Computed values

MnScCsBr6(11-20) surface [P312], film thickness 10.2 Å | GGA-PBEsol | maximum site-projected spin moment 4.440 μB
MoWSnS6 [Cm], 2D slab, 2 layers thick | mBEEF | computed energy gap 0.62 eV
Ca2RbCs3H8 [Amm2] | revM06 | computed energy gap 5.50 eV
MnNaRb2O4(010) surface [P2_1/m], film thickness 5.9 Å | GGA-PBEsol | VBM depth below vacuum 2.95 eV
PdAu3In [Cmcm] | GGA-PBEsol | computed energy gap 0.00 eV
Ti6CrMn3Ir2 [Amm2] | HSEsol | magnetic moment per atom 0.22 μ_B/atom
NiFe3Ta2 [R-3m], point defect W(Ta), sublattice concentration 1/8 | HSE | density of states within about 0.4 eV of the Fermi energy 0.437 states/eV per atom | near-E_F spin polarization 27.41 % | total spin magnetic moment of the cell 46.66 μB | maximum site-projected spin moment 3.379 μB
NiPdHf3Si3 [Amm2], point defect V(Hf)^× (next to 6 Hf, 4 Ni and 5 Si), calculated in a cell of 48 atoms | r²SCAN | average displacement of first-nearest-neighbor atoms away from the defect site -0.027 Å | maximum host-atom displacement 0.221 Å
MnPS3 [C2/m], Sn substituting for Mn, 1 in 6 | r²SCAN | computed largest energy gap near the Fermi level 1.325 eV | computed energy gap between occupied and unoccupied states 1.325 eV [measured: undoped MnPS3 (monoclinic, C2/m): band gap 3.0 eV]
Ag3Au(110) surface [Cmcm], film thickness 9.9 Å | rMS-RPBEl | work function Φ 4.11 eV
Pt3Rh4Fe2 [C2/m] | GGA-PBEsol (remark: not the ground state) | density of states within about 0.4 eV of the Fermi energy 1.238 states/eV per atom | near-E_F spin polarization 4.65 % | maximum site-projected spin moment 2.943 μB
V2Ru2Ga [Cmcm] | optB86b-vdW | density of states within about 0.2 eV of the Fermi energy 0.501 states/eV per atom